First-principles data

formula & space group & case & theory & remark & result \\
\hline
Co(0001) (clean surface) & - & C atom (in C2H5S; bonded to 3 H and C) of the adsorbed product of the step EtSH → SEt* + H* (EtSH dissociates at a bond to H), coverage 1.19 per nm² & RPBE ΔSCF on r2SCAN+rVV10 geometries & its lab check passed, but had no case like this; the product may have lower forms; the hole is probably overscreened in this small cell & core-level C 1s binding energy (from the Fermi level, calibrated to one measured line) 284.85 eV \\
NiSi2 & - & A step (close-packed, with a square microfacet) on the (111) surface, fluorite structure, unreconstructed, terrace ending in a whole Si-Ni-Si layer, one layer high, from the vicinal (335) surface with terraces 12.1 Å wide, lowest-energy edge termination in PBEsol at midway chemical potentials, whose least coordinated atom is Si with 5 neighbours, stoichiometric, for the Si atom with 5 neighbours within 2.80 Å & DFT-PBEsol & - & outward displacement from the bulk site (normal to the vicinal surface) -0.10 Å; mean change in its bond lengths from the bulk -2.8 % \\
glassy In2O3 & - & O atom (neighbours In at 2.23 Å (which has 6 O), In at 2.24 Å (6 O), In at 2.25 Å (6 O)), defect-free, quenched sample 4, 1 eV broadening, energy scale calibrated to ZnO's measured peak & LAK with a full core hole on r2SCAN geometries & such values missed their lab check; a learned potential made the glass & onset of the O K-edge absorption (where the cross-section reaches 0.25 Mb) 530.92 eV; centroid of the O K-edge absorption (over 528 to 548 eV) 537.59 eV; peak energy of the O K-edge absorption (1st of 4 peaks) 532.4 eV; peak energy of the O K-edge absorption (2nd of 4 peaks) 536.1 eV; peak energy of the O K-edge absorption (3rd of 4 peaks) 538.1 eV; peak energy of the O K-edge absorption (4th of 4 peaks) 544.4 eV \\
a-HfO2 slab with 6.7 surface OH per nm² & - & tetrakis(dimethylamido)hafnium adsorbed on a full inhibitor layer of 2,2,6,6-tetramethyl-3,5-heptanedione (enol) (bound by Hthd + OH* → C11H19O2* + H2O; 1.7 per nm²), 1.19 nm² cell, gas at 10 Pa & transition-state theory on rev-vdW-DF2//r2SCAN+rVV10 & not checked against measurements; one patch of a glass that a learned potential made; with estimated vibrations & log10 of the equilibrium fractional coverage by the intact molecule, ignoring reactions (250 °C) -10.6 \\
cubic Si & Fd-3m & (111) cleavage through a layer of interstitial H, 1.95 H per nm² or 1 per 4 primitive cells of the plane, neutral cell, cut between atomic planes 2.36 Å apart, with H in the crystal before cleaving & DFT (r2SCAN) & may be of another magnetic state & Bader charge of H -0.69 e; shortest H-Si distance 1.628 Å; expansion normal to the sheet 0.13 Å \\
the reaction CH2NH2* → CH2* + NH2* on Mo/Si-terminated tetragonal MoSi2(110) & - & - & r2SCAN+rVV10//rev-vdW-DF2 & not checked against measurements & reaction energy (each species adsorbed separately) -0.88 eV \\
gaseous FeF2(CO)3 & - & name: tricarbonyldifluoroiron & ωB97M-V//ωB97X-D3(BJ) & not checked against measurements; spin-contaminated & vertical electron affinity 0.31 eV \\
cubic NiAl & Pm-3m & Zn in solid solution, rich limits set by the pure elements or spontaneous vacancies, ignoring other compounds & DFT (r2SCAN) & this method missed its lab check; this route is in doubt & equilibrium activation energy of diffusion by Ni vacancies, from its most stable site (Ni-rich) 5.78 eV; equilibrium activation energy of diffusion by Al vacancies, from its most stable site (Ni-rich) 3.02 eV; equilibrium activation energy of diffusion by Ni vacancies, from its most stable site (Al-rich) 2.81 eV; equilibrium activation energy of diffusion by Al vacancies, from its most stable site (Al-rich) 4.29 eV \\
low quartz (SiO2) & - & C_{O}-C_{Si} pair, charge -1, spin 1/2, about C1 symmetry, nucleus: Si with 4 O at 1.65 to 1.75 Å and 1 C at 2.08 Å, 2.08 Å from the atom with the most spin & r2SCAN on HSE06 geometries & this charge is never the stable one; the isotropic part lacks core polarization & isotropic ²⁹Si hyperfine coupling a 29.4 MHz; axial ²⁹Si hyperfine coupling b (A∥ = a + 2b) 1.04 MHz \\
molybdenum cluster (n = 4) on a monolayer WSe2 support & - & lowest form found, unreacted with the surface & rev-vdW-DF2 & the same calculation in r2SCAN+rVV10 missed its lab check; rests on an intact structure that is metastable against reacting with the surface & binding energy per atom against isolated adatoms (positive if bound) 2.67 eV; energy to detach one atom as an isolated adatom 3.83 eV; energy per atom relative to the bulk metal 3.24 eV; binding energy per atom against free atoms (positive if bound) 3.52 eV; energy to split into adsorbed clusters of 2 and 2 atoms 3.03 eV \\
gaseous TeF5 & - & name: tellurium pentafluoride & B2GP-PLYP-D3(BJ)//ωB97X-D3(BJ) & not checked against measurements & vertical ionization energy 11.89 eV; adiabatic ionization energy 10.70 eV; vertical electron affinity 4.21 eV; anion vertical detachment energy 5.98 eV \\
Sb-doped Ru(10-10) (one substitutional dopant, site 3.0 Å below the surface) & - & - & rev-vdW-DF2 & - & height of Sb above the clean surface's top atoms -3.01 Å; displacement of Sb from the lattice site 0.01 Å; distance from Sb to the nearest Ru 2.71 Å; Bader charge of Sb 0.53 e; largest displacement of a host atom 0.11 Å \\
amorphous InGaZnO4 with a low mass density of 5.53 g cm⁻³ & - & Zn atom (bonded to 5 O; 3.82 Å from the defect) at an O vacancy (charge +2; the missing O was bonded to 1 Ga and 3 Zn; nearest metals Ga at 2.3 Å, Zn at 2.6 Å, Zn at 3.1 Å, Zn at 3.5 Å and Ga at 3.6 Å) & LAK on r2SCAN geometries & such values missed their lab check; a learned potential made the glass & quadrupole coupling C_Q of ⁶⁷Zn -27.3 MHz \\
4H-SiC & - & O_{C}-O_{C} pair, 4H polytype, charge +1, spin 1/2, on the hexagonal site of C and the hexagonal site of C, about C1 symmetry, nucleus: C with 4 Si at 1.85 to 1.90 Å, 4.93 Å from the atom with the most spin & hybrid DFT (HSE06) & this charge is never the stable one & isotropic ¹³C hyperfine coupling a 19.9 MHz; axial ¹³C hyperfine coupling b (A∥ = a + 2b) 1.03 MHz; net spin on the atom (in its Voronoi cell) 0.013 electrons; net s spin on the atom (in its PAW sphere) 0.003 electrons; net p spin on the atom (in its PAW sphere) 0.005 electrons \\
orthorhombic TiSi & Pnma & V_Ti–V_Si complex & r2SCAN + transition-state theory with r2SCAN vibrations & this method missed its lab check on diffusion in compounds; uses lower magnetic states in which it wasn't relaxed & log10 of the defect's own diffusion coefficient in cm²/s at 300 °C (along c) -19.5 \\
glassy Ga2O3 & - & O atom (bonded to 3 Ga at 1.82 to 1.91 Å), defect-free, quenched sample 4 & LAK on r2SCAN geometries & such values missed their lab check; a learned potential made the glass & quadrupole coupling C_Q of ¹⁷O 6.35 MHz \\